DFT results

crystal & space group & system & functional & remark & result \\
\hline
BaPb$_{3}$Ca$_{4}$Te$_{8}$ & I4/mmm, tetragonal & - & hybrid DFT (HSE06) & - & computed band gap 1.71 eV \\
Co$_{2}$Cu$_{5}$(100) & Immm, orthorhombic & 3.7 Å slab & r²SCAN+rVV10 & doubtful & spin polarisation near the Fermi level -35.95 % \\
Ti6NO & P-31c & - & SevenNet-l3i5 (machine-learned potential) & - & formation energy -1.19 eV per atom \\
Hf$_{6}$NiTe$_{2}$ & P31m, trigonal & Br at the Te position, 1 in every 6 substituted & DFT (r2SCAN) & - & lattice constant a 7.587 Å; lattice constant c 3.652 Å; mean distance from the doped site to its 9 nearest neighbours 2.940 Å; change in volume per atom -0.843 % \\
Ga3PAsSb & Pm & Cd substituting for Ga (site 6 of 6), 1 in 12 & DFT (PBEsol) & - & computed gap between filled and empty levels 0.000 eV \\
CuAgHgSiSe2Te2 & Aem2 & - & r²SCAN+D3(BJ) & doubtful: it includes the strain energy of another functional's geometry & energy of mixing from Cu2HgSiSe2Te2 and Ag2HgSiSe2Te2 in the Aem2 structure -14.39 meV/atom \\
PdF$_{5}$ & C2/c, monoclinic & - & DFT-LDA & - & density of states within about 0.4 eV of the Fermi level 0.788 states/eV per atom \\
HgZn$_{7}$S$_{4}$Te$_{4}$ & P3m1, trigonal & - & hybrid DFT (HSE06) & - & computed widest gap near the Fermi level 0.296 eV; computed gap between filled and empty levels 0.296 eV \\
TaSn$_{4}$S$_{6}$Se$_{4}$ & P3m1, trigonal & P at the S position (site 6 of 6), 1 in every 18 substituted & rVV10 & - & substitution energy 1.84 eV \\
Rb$_{2}$GeAs$_{2}$ & Ibam, orthorhombic & neutral As vacancy defect, 30-site supercell, all Δμ = 0 relative to the elemental phases & r²SCAN+D3(BJ) & doubtful: it includes the strain energy of another functional's geometry & formation energy 1.84 eV \\
Ba8Sr6Ir & R-3 & - & r²SCAN+D3(BJ)-ATM & - & formation energy -0.06 eV per atom \\
Rb2OsO4 & I-42m & (101) surface, 10.2 Å film & sX-LDA & - & computed band gap 2.02 eV \\